Simulation summary

With PBEsol ΔSCF on r2SCAN+rVV10 geometries, we obtain for a C atom (in a molecule with no bond to the surface; bonded to 2 H, N and C; one of 4 alike) of intact adsorbed Hf(NEtMe)4 on (0001)-oriented α-Al₂O₃ with its surface hydroxylated to 15.3 bridging OH per nm² (coverage 0.73 per nm²) (remark: its lab check passed, but had no case like this) a C 1s BE (vs. E_vac of the adsorbate-free surface, one-point calibration to experiment) of 290.08 eV.
Calculations on an Au-vacancy complex (Va_Co–Au_Co) in hcp Co (in the lowest form on its migration path) with RPBE (remark: a rival form or path lies close; this method missed its lab check) yield a V_rel of 4.2 Å³.
With PBEsol ΔSCF on r2SCAN geometries, we obtain for the Ti–Lu complex (Ti_Hf–Lu_Hf) in baddeleyite-type HfO₂ (charge -1, atom: Lu with 7 O at 2.14 to 2.33 Å, part of the defect) (remark: such values missed their lab check, which had only other elements) a ΔEB(Lu 4d) relative to Lu_Hf (q = -1) of 0.15 eV.
Calculations on the vacancy–Y complex (Va_O–Y_Zr) in zircon-type O₄SiZr (charge 0, spin 1/2, about Cs symmetry, nucleus: Zr with 8 O at 2.11 to 2.28 Å, 3.66 Å from the atom with the most spin) with HSE06 (remark: this charge is never the stable one; the isotropic part is numerically unsure by about 3 MHz; the isotropic part lacks core polarization) yield an isotropic component of the ⁹¹Zr hyperfine tensor of -15.9 MHz.